Calculated properties

1. ScInGaN3 [Imm2]: PBE calculated density 6.515 g/cm^3, average nearest-neighbour interatomic distance 2.185 Å, unit-cell parameter a 3.179 Å, cell length b 4.603 Å, c lattice constant 9.459 Å, Ga–neighbour distance averaged over the 6 closest atoms 2.212 Å
2. Nb<sub>3</sub>Ta<sub>3</sub>Sb<sub>2</sub> [R-3], (2+2) SL: PBE mean density of states in a window of roughly ±0.4 eV centred on E<sub>F</sub> 0.523 states/eV per atom
3. WS2, sheet, two layers, turned 180°, S over S: SCAN electron affinity (EA) 3.95 eV
4. NbS<sub>2</sub>, 2D sheet: MACE-MPA-0 (machine-learned potential) (remark: doubtful: it includes the strain energy of another functional's geometry) formation energy -1.02 eV atom⁻¹
5. YLaGd<sub>2</sub>O<sub>6</sub> [P3m1], (1+1) SL: SevenNet-l3i5 (machine-learned potential) bulk elastic modulus 127 GPa
6. wurtzite ZnSe [P6<sub>3</sub>mc]: BLYP+D3 m<sub>e</sub>* 0.10 m_0; vs experimental value: ZnSe (zincblende): electron mass 0.17 m_e (density-of-states)
7. SnHf<sub>2</sub>SiO<sub>8</sub> [Pc], (2+2) SL: PBE calculated density 7.602 g/cm^3, average nearest-neighbour interatomic distance 1.942 Å, unit-cell parameter a 5.612 Å, cell length b 9.464 Å, c lattice constant 5.606 Å, β (conventional cell) 112.0 degrees
8. TaMoSe<sub>2</sub>S<sub>2</sub> [P-6m2], (2+2) SL: rev-vdW-DF2 (remark: doubtful: it includes the strain energy of another functional's geometry) formation energy -0.88 eV atom⁻¹
9. FeCrCN [P3m1], (1+1) SL: PBE atomic volume 9.6 Å3/atom
10. CoFeB<sub>2</sub> [Pmn2<sub>1</sub>]: PBE unit-cell parameter a 2.991 Å, cell length b 5.314 Å, c lattice constant 3.960 Å, calculated density 7.196 g/cm^3, average nearest-neighbour interatomic distance 1.960 Å, Co–neighbour distance averaged over the 7 closest atoms 2.112 Å
11. MoTa [Pm-3m], (1+1) SL: PBEsol mean density of states in a window of roughly ±0.4 eV centred on E<sub>F</sub> 0.665 states/eV per atom, directionally averaged bare plasma frequency 8.168 eV, ρ × λ (directional average) 6.709 10⁻¹⁶ Ω m²
12. Al<sub>4</sub>P<sub>3</sub>As [Amm2]: HSE06@PBE computed E<sub>gap</sub> 2.04 eV